We ran r2SCAN+rVV10 on LiCuHg2Br6 [P1, #1] and found that its Cu 3d electron count per atom (filled states) is 9.7, its band center ε_3d − E_VBM of occupied Cu states is -1.11 eV, its Hg 5d electron count per atom (filled states) is 10, its band center ε_5d − E_VBM of occupied Hg states is -6.37 eV, its Br 4p electron count per atom (filled states) is 5.5 and its band center ε_4p − E_VBM of occupied Br states is -2.50 eV. We ran r2SCAN+U on BaCo2V2O8 [I41/acd] and found that its Ba 5p electron count per atom (filled states) is 5.9, its band center ε_5p − E_VBM of occupied Ba states is -10.87 eV, its Co 3d electron count per atom (filled states) is 7.1, its band center ε_3d − E_VBM of occupied Co states is -2.56 eV, its V 3d electron count per atom (filled states) is 2.9 and its band center ε_3d − E_VBM of occupied V states is -3.74 eV. When BaPdCu2Ga4 [R-3m, #166] is calculated with r²SCAN, the Ba 5p electron count per atom (filled states) is 5.9, the EF-referenced center of mass of the occupied Ba 5p partial DOS is -13.86 eV, the Pd 4d electron count per atom (filled states) is 9.3, the EF-referenced center of mass of the occupied Pd 4d partial DOS is -3.74 eV, the Cu 3d electron count per atom (filled states) is 9.7 and the EF-referenced center of mass of the occupied Cu 3d partial DOS is -3.45 eV. We ran r²SCAN on SrCaB12 [Fm-3m] and found that its B 2p electron count per atom (filled states) is 2.5 and its EF-referenced center of mass of the occupied B 2p partial DOS is -4.47 eV. When W2As3 [P21/m, #11] is calculated with r²SCAN, the W 5d electron count per atom (filled states) is 5.1, the EF-referenced center of mass of the occupied W 5d partial DOS is -2.88 eV, the As 4s electron count per atom (filled states) is 1.6, the EF-referenced center of mass of the occupied As 4s partial DOS is -11.16 eV, the As 4p electron count per atom (filled states) is 3.4 and the EF-referenced center of mass of the occupied As 4p partial DOS is -3.64 eV. When La2Au4InSn3 [P-4m2, #115] is calculated with r²SCAN, the Sn 5p electron count per atom (filled states) is 2.9 and the EF-referenced center of mass of the occupied Sn 5p partial DOS is -3.27 eV. When Tl2TiO3 [Pnma] is calculated with r²SCAN, the O 2p electron count per atom (filled states) is 4.9 and the band center ε_2p − E_VBM of occupied O states is -2.64 eV. When Sc4Pt3Ge [R-3m, #166] is calculated with r²SCAN, the Sc 3d electron count per atom (filled states) is 1.8, the EF-referenced center of mass of the occupied Sc 3d partial DOS is -2.92 eV, the Pt 5d electron count per atom (filled states) is 9.0, the EF-referenced center of mass of the occupied Pt 5d partial DOS is -3.81 eV, the Ge 4s electron count per atom (filled states) is 1.5 and the EF-referenced center of mass of the occupied Ge 4s partial DOS is -9.04 eV. When TaNi4Pt [F-43m, #216] is calculated with r²SCAN, the Ta 5d electron count per atom (filled states) is 4.0, the EF-referenced center of mass of the occupied Ta 5d partial DOS is -3.23 eV, the Ni 3d electron count per atom (filled states) is 8.8, the EF-referenced center of mass of the occupied Ni 3d partial DOS is -2.17 eV, the Pt 5d electron count per atom (filled states) is 9.0 and the EF-referenced center of mass of the occupied Pt 5d partial DOS is -3.77 eV. We ran r2SCAN+rVV10 on Tl2PdBr2Cl2 [Cmmm, #65] and found that its Tl 6s electron count per atom (filled states) is 2.0, its band center ε_6s − E_VBM of occupied Tl states is -3.76 eV, its Tl 6p electron count per atom (filled states) is 0.8, its Pd 4d electron count per atom (filled states) is 8.8, its band center ε_4d − E_VBM of occupied Pd states is -2.16 eV and its Br 4p electron count per atom (filled states) is 5.3. When GaSn3 [Cmcm, #63] is calculated with r²SCAN, the Sn 5p electron count per atom (filled states) is 2.3 and the EF-referenced center of mass of the occupied Sn 5p partial DOS is -3.11 eV. We ran r²SCAN on CaIn2HfO6 [R3, #146] and found that its O 2p electron count per atom (filled states) is 5.0 and its band center ε_2p − E_VBM of occupied O states is -1.59 eV. When Sr4Ir6O19 [I23, #197] is calculated with r²SCAN, the Ir 5d electron count per atom (filled states) is 6.4, the EF-referenced center of mass of the occupied Ir 5d partial DOS is -4.47 eV, the O 2p electron count per atom (filled states) is 4.9 and the EF-referenced center of mass of the occupied O 2p partial DOS is -4.10 eV. We ran r²SCAN on Sr2Zn3In4Al [P-4m2, #115] and found that its Al 3p electron count per atom (filled states) is 2.4 and its EF-referenced center of mass of the occupied Al 3p partial DOS is -3.20 eV. We ran r²SCAN on Pd2Zn13 [C2/m, #12] and found that its Pd 4d electron count per atom (filled states) is 9.6, its EF-referenced center of mass of the occupied Pd 4d partial DOS is -3.45 eV, its Zn 3d electron count per atom (filled states) is 10 and its EF-referenced center of mass of the occupied Zn 3d partial DOS is -7.95 eV. When ScAgIn [P-6m2, #187] is calculated with r²SCAN, the Sc 3d electron count per atom (filled states) is 1.8, the EF-referenced center of mass of the occupied Sc 3d partial DOS is -1.54 eV, the Ag 4d electron count per atom (filled states) is 9.7, the EF-referenced center of mass of the occupied Ag 4d partial DOS is -5.21 eV, the In 5s electron count per atom (filled states) is 1.2 and the EF-referenced center of mass of the occupied In 5s partial DOS is -6.00 eV. We ran r²SCAN on CoSi4 [P3121] and found that its Co 3d electron count per atom (filled states) is 8.0, its EF-referenced center of mass of the occupied Co 3d partial DOS is -2.86 eV, its Si 3p electron count per atom (filled states) is 2.7 and its EF-referenced center of mass of the occupied Si 3p partial DOS is -4.93 eV. When Ge(PO4)(OH) [P21/c] is calculated with r²SCAN, the Ge 4s electron count per atom (filled states) is 0.6, the band center ε_4s − E_VBM of occupied Ge states is -9.51 eV, the Ge 4p electron count per atom (filled states) is 1.0, the band center ε_4p − E_VBM of occupied Ge states is -6.23 eV, the H 1s electron count per atom (filled states) is 0.3 and the band center ε_1s − E_VBM of occupied H states is -6.28 eV. We ran r²SCAN on SrGa2Al2 [I4/mmm, #139] and found that its Ga 4s electron count per atom (filled states) is 1.1, its EF-referenced center of mass of the occupied Ga 4s partial DOS is -7.12 eV, its Ga 4p electron count per atom (filled states) is 2.6, its EF-referenced center of mass of the occupied Ga 4p partial DOS is -3.15 eV, its Al 3p electron count per atom (filled states) is 2.1 and its EF-referenced center of mass of the occupied Al 3p partial DOS is -3.87 eV. We ran r²SCAN on LaNiZn2 [R3m, #160] and found that its La 5d electron count per atom (filled states) is 2.6, its EF-referenced center of mass of the occupied La 5d partial DOS is -2.03 eV, its La 4f electron count per atom (filled states) is 0.2, its EF-referenced center of mass of the occupied La 4f partial DOS is -1.47 eV, its Ni 3d electron count per atom (filled states) is 9.0 and its EF-referenced center of mass of the occupied Ni 3d partial DOS is -1.76 eV. When US2Cl2 [C2/m, #12] is calculated with r2SCAN+rVV10, the U 6d electron count per atom (filled states) is 2.2, the U 5f electron count per atom (filled states) is 2.9, the band center ε_5f − E_VBM of occupied U states is -0.61 eV, the S 3p electron count per atom (filled states) is 4.1, the band center ε_3p − E_VBM of occupied S states is -3.12 eV and the Cl 3p electron count per atom (filled states) is 5.3. We ran r²SCAN on Gd2HfO5 [Cmcm, #63] and found that its O 2p electron count per atom (filled states) is 4.9 and its band center ε_2p − E_VBM of occupied O states is -1.77 eV. When SiO2 [I-42d, #122] is calculated with r²SCAN, the Si 3p electron count per atom (filled states) is 0.9, the band center ε_3p − E_VBM of occupied Si states is -4.40 eV, the O 2p electron count per atom (filled states) is 5.2 and the band center ε_2p − E_VBM of occupied O states is -2.51 eV. We ran r²SCAN on Hf2Pd9Sb [P4/mmm, #123] and found that its Hf 5d electron count per atom (filled states) is 2.7, its EF-referenced center of mass of the occupied Hf 5d partial DOS is -3.61 eV, its Pd 4d electron count per atom (filled states) is 9.3, its EF-referenced center of mass of the occupied Pd 4d partial DOS is -3.46 eV, its Sb 5s electron count per atom (filled states) is 1.6 and its EF-referenced center of mass of the occupied Sb 5s partial DOS is -10.06 eV. When Sc4NbN5 [Immm, #71] is calculated with r²SCAN, the Sc 3d electron count per atom (filled states) is 1.5, the EF-referenced center of mass of the occupied Sc 3d partial DOS is -3.97 eV, the Nb 4d electron count per atom (filled states) is 3.3, the EF-referenced center of mass of the occupied Nb 4d partial DOS is -4.16 eV, the N 2p electron count per atom (filled states) is 4.2 and the EF-referenced center of mass of the occupied N 2p partial DOS is -4.27 eV. We ran r²SCAN on CaSc5S6 [C2/m] and found that its Sc 3d electron count per atom (filled states) is 2.0, its S 3p electron count per atom (filled states) is 4.9 and its EF-referenced center of mass of the occupied S 3p partial DOS is -5.47 eV. We ran r²SCAN on Pd4PtAgAu2 [P4/mmm, #123] and found that its Au 5d electron count per atom (filled states) is 9.7 and its EF-referenced center of mass of the occupied Au 5d partial DOS is -4.08 eV. When AlGe [Imm2] is calculated with r²SCAN, the Al 3p electron count per atom (filled states) is 1.8, the EF-referenced center of mass of the occupied Al 3p partial DOS is -4.15 eV, the Ge 4s electron count per atom (filled states) is 1.3, the EF-referenced center of mass of the occupied Ge 4s partial DOS is -8.52 eV, the Ge 4p electron count per atom (filled states) is 2.9 and the EF-referenced center of mass of the occupied Ge 4p partial DOS is -2.84 eV. We ran r²SCAN on Y2ScAlC [P4/mmm, #123] and found that its Y 4d electron count per atom (filled states) is 2.0, its EF-referenced center of mass of the occupied Y 4d partial DOS is -1.84 eV, its Sc 3d electron count per atom (filled states) is 1.6, its EF-referenced center of mass of the occupied Sc 3d partial DOS is -1.62 eV, its Al 3p electron count per atom (filled states) is 2.7 and its EF-referenced center of mass of the occupied Al 3p partial DOS is -1.14 eV. We ran r²SCAN on ScHf2Rh5 [Pbam, #55] and found that its Sc 3d electron count per atom (filled states) is 1.8, its EF-referenced center of mass of the occupied Sc 3d partial DOS is -2.59 eV, its Hf 5d electron count per atom (filled states) is 2.8, its EF-referenced center of mass of the occupied Hf 5d partial DOS is -2.96 eV, its Rh 4d electron count per atom (filled states) is 8.3 and its EF-referenced center of mass of the occupied Rh 4d partial DOS is -2.60 eV. When SrAg2Au [Cmcm] is calculated with r²SCAN, the Ag 4d electron count per atom (filled states) is 9.9, the EF-referenced center of mass of the occupied Ag 4d partial DOS is -4.70 eV, the Au 5d electron count per atom (filled states) is 9.8 and the EF-referenced center of mass of the occupied Au 5d partial DOS is -4.46 eV. When Y2Bi2O7 [P21, #4] is calculated with r²SCAN, the Y 4d electron count per atom (filled states) is 1.1, the band center ε_4d − E_VBM of occupied Y states is -2.71 eV, the Bi 6s electron count per atom (filled states) is 1.4, the band center ε_6s − E_VBM of occupied Bi states is -8.62 eV, the Bi 6p electron count per atom (filled states) is 1.2 and the band center ε_6p − E_VBM of occupied Bi states is -3.99 eV.